Simulation summary

Crystal & Space group & Case & Functional & Result \\
\hline
Ta10Ge5Si & Fmm2 & +2.4% biaxial strain in the (001) plane & DFT-PBEsol & a-axis lattice constant 9.540 Å; unit-cell edge length b 12.22 Å; c 9.150 Å; mass density 13.70 g/cc; mean distance to the closest neighbouring atom 2.616 Å; minimum first-shell distance around Ge 2.484 Å \\
BaO$_{6}$PbSn$_{2}$ & P4/mmm, No. 123 & - & DFT-PBEsol & a-axis lattice constant 4.102 Å; c 8.196 Å; mass density 8.161 g/cc; mean distance to the closest neighbouring atom 2.215 Å \\